the reaction SiH3CH3* → SiH2CH3* + H* on Co/Si-terminated CoSi(100) precovered with 1.9 (Cp) per nm², 1.56 nm² cell by rev-vdW-DF2 (remark: not checked against measurements; it may split as it lands) => reaction energy (each species adsorbed separately) -0.35 eV
transition state of the gas-phase protolysis Rh(C2H4)2(acac) + HBr → Rh(C2H4)2Br + Hacac, singlet path; Hacac: acetylacetone (enol), acac: acetylacetonate by ωB97X-D3(BJ) => H-O distance (forming bond) 1.19 Å, H-O Mayer bond order (forming bond) 0.42
Si-substituted InN (P63mc, In-site dopant fraction 6.25%, dopant concentration 2.0×10²¹ cm⁻³), neutral dopants arranged periodically, fixed undoped r2SCAN cell, without spin-orbit interaction by LAK on r2SCAN geometries (remark: not checked against measurements) => Fermi level above the conduction band edge 1.922 eV
amorphous In-Ga-Zn oxide (In:Ga:Zn = 2:3:1), O atom (neighbours Ga at 1.84 Å (which has 4 O), Ga at 1.84 Å (5 O), In at 2.21 Å (6 O)), defect-free, quenched sample 2, 1 eV broadening, energy scale calibrated to ZnO's measured peak by r2SCAN with half a core hole (remark: such values missed their lab check; a learned potential made the glass) => onset of the O K-edge absorption (where the cross-section reaches 0.25 Mb) 532.25 eV, centroid of the O K-edge absorption (over 528 to 548 eV) 539.15 eV, peak energy of the O K-edge absorption (1st of 3 peaks) 533.9 eV, peak energy of the O K-edge absorption (2nd of 3 peaks) 538.1 eV, peak energy of the O K-edge absorption (3rd of 3 peaks) 540.8 eV